Computed values

compound	symmetry	case	theory	remark	result
Na2MgSn	P63/mmc	+2% axial strain along [0001] at fixed cross-section	WC	-	E(ε) − E(0) 1.326 meV atom⁻¹; uniaxial normal stress (compression negative) 0.705 GPa
Sn2Si3Ge5	Cm	ε_biax = +2.4% in the (100) plane	PET-OMAD-S (machine-learned potential)	-	E(ε) − E(0) 10.46 meV atom⁻¹; average in-plane stress (σxx + σyy)/2 (tensile > 0) 2.846 GPa
cubic STO	Pm-3m	uniaxially strained by -2% along [110]	r²SCAN+rVV10	-	E(ε) − E(0) 4.690 meV atom⁻¹; uniaxial normal stress (compression negative) -6.389 GPa
WMoSe2Te2	P3m1	+2% biaxial (0001) strain at constant perpendicular cell length	optB88-vdW	-	E(ε) − E(0) 10.45 meV atom⁻¹; average in-plane stress (σxx + σyy)/2 (tensile > 0) 3.292 GPa
wurtzite GaN	P63mc	+1% biaxial strain in the (0001) plane, other dimensions held	Stillinger-Weber (force field)	-	E(ε) − E(0) 3.512 meV atom⁻¹; average in-plane stress (σxx + σyy)/2 (tensile > 0) 4.819 GPa
Ta2WCo9	R3m	+1.5% axial strain along [11-20] at fixed cross-section	PET-OMat-S (machine-learned potential)	-	E(ε) − E(0) 3.167 meV atom⁻¹; uniaxial normal stress (compression negative) 5.645 GPa
CdZnSeTe	Pmm2	-2.4% biaxial (100) strain at constant perpendicular cell length	SevenNet-l3i5+D3(BJ) (machine-learned potential)	-	E(ε) − E(0) 12.75 meV atom⁻¹; average in-plane stress (σxx + σyy)/2 (tensile > 0) -3.162 GPa
Ba2ZrTiO6	Amm2	ε_biax = +3% in the (001) plane	PET-OMAD-S (machine-learned potential)	-	E(ε) − E(0) 21.36 meV atom⁻¹; average in-plane stress (σxx + σyy)/2 (tensile > 0) 7.862 GPa
GeSi2O6	C222	ε_biax = +2.25% in the (001) plane	rigid-ion Morse (force field)	-	E(ε) − E(0) 6.014 meV atom⁻¹; average in-plane stress (σxx + σyy)/2 (tensile > 0) 2.855 GPa
CaTiCl5	C2/c	uniaxially strained by +1.5% along [001]	PET-OMat-S (machine-learned potential)	-	E(ε) − E(0) 0.971 meV atom⁻¹; uniaxial normal stress (compression negative) 0.756 GPa
Sn7Si	P3m1	ε_biax = -0.75% in the (0001) plane	r2SCAN meta-GGA	-	E(ε) − E(0) 1.276 meV atom⁻¹; average in-plane stress (σxx + σyy)/2 (tensile > 0) -0.827 GPa
PtPd2NiSi4	Pm	+3.38% shear strain between [001] and [010]	SevenNet-0 (machine-learned potential)	-	E(ε) − E(0) 2.154 meV atom⁻¹; τ 1.404 GPa
HfTaFe4	P63mc	ε_biax = +1.5% in the (0001) plane	PET-OMat-S (machine-learned potential)	-	E(ε) − E(0) 3.894 meV atom⁻¹; average in-plane stress (σxx + σyy)/2 (tensile > 0) 3.196 GPa
spinel CdIn2O4	Fd-3m	-3% biaxial strain in the (110) plane, other dimensions held	GGA-PBE	-	E(ε) − E(0) 25.07 meV atom⁻¹; average in-plane stress (σxx + σyy)/2 (tensile > 0) -9.771 GPa
SrAl2HfO6	Imm2	ε_biax = -0.8% in the (001) plane	MACE-MPA-0 (machine-learned potential)	-	E(ε) − E(0) 1.345 meV atom⁻¹; average in-plane stress (σxx + σyy)/2 (tensile > 0) -2.579 GPa
Na2CaSnO4	C2/m	+1.6% biaxial (010) strain at constant perpendicular cell length	DFT-LDA	doubtful: it includes the strain energy of another functional's geometry	E(ε) − E(0) 12.20 meV atom⁻¹